* tungsten-doped Zn<sub>2</sub>SnO<sub>4</sub> (P<sub>4122</sub>) with W substituting on 6.25% of Sn sites (7.7×10²⁰ cm⁻³), periodic neutral impurities, r2SCAN lattice of the undoped host, spin-orbit coupling neglected: TASK on r2SCAN geometries (remark: not checked against measurements; dopant states pin the Fermi level, so the carrier count is an estimate) Fermi level above the conduction band edge (undoped host with as many electrons in rigid bands) 0.533 eV, density of states at the Fermi level (undoped host with as many electrons in rigid bands) 1e+21 per eV per cm³